Calculated properties

compound; system; method; remark; result
P atom inserted into amorphous Ru50Ta50; initial guess: largest voids, structure relaxed, mean across sites; DFT (r2SCAN); a learned potential made the glass; "Bader charge of P (at the easiest hop's saddle) -0.98 e; Bader volume of P (at the easiest hop's saddle) 15.1 Å³; magnetic moment of P (at the easiest hop's saddle) 0 μB; distance from P to its nearest atom (at the easiest hop's saddle) 2.28 Å"
amorphous In2O3 (a-In2O3); "H atom (of a hydroxyl; nearest O at 1.028 and 1.49 Å; its O has In at 2.16 Å (which has 6 O), In at 2.28 Å (5 O), In at 2.40 Å (6 O)) at interstitial H (charge -1; as a hydroxyl; nearest metals In at 2.3 Å, In at 2.7 Å, In at 2.7 Å, In at 2.8 Å and In at 3.1 Å)"; DFT (r2SCAN); "such values missed their lab check, which had only other elements; a learned potential made the glass; it may ionize in a larger cell; metals trap two of the electrons, and in HSE06 such forms are almost never as stable as charge +1; includes a lasting rearrangement of the glass"; "quadrupole coupling C_Q of ²H 0.140 MHz; field-gradient asymmetry η 0.13"
amorphous Ga-Zn oxide (Ga:Zn = 1:1); "O atom (bonded to 2 Ga and 1 Zn; 2.90 Å from the defect) at an O vacancy holding one H (charge +1; as H on metal; the missing O was bonded to 2 Ga and 1 Zn; nearest metals Ga at 1.8 Å, Ga at 2.7 Å, Zn at 3.0 Å, Zn at 3.5 Å and Ga at 3.6 Å)"; LAK on r2SCAN geometries; "such values missed their lab check; a learned potential made the glass"; quadrupole coupling C_Q of ¹⁷O 5.19 MHz
initially bare cubic TaN(100), then modified (added O: 2.6 per nm²); recoil ejection of O from the surface, outermost O atom with 1 O-Ta bond to the surface, recoil along the outward surface normal, 0.77 nm² cell, 0 K; RPBE on r2SCAN geometries; "not checked against measurements; may be of another electronic state than r2SCAN's"; frozen-atom removal energy (to take neutral O far away with every atom frozen) 8.36 eV